Computed values

compound & symmetry & case & method & volume per atom [Å³ per atom] \\
\hline
Sc2IrAgAl4 & Amm2 & -1% biaxial strain in the (010) plane & r²SCAN & 17.3 \\
tetragonal InSrBa$_{2}$O & P4/mmm, No. 123 & - & MACE-MPA-0 (machine-learned potential) & 32.3 \\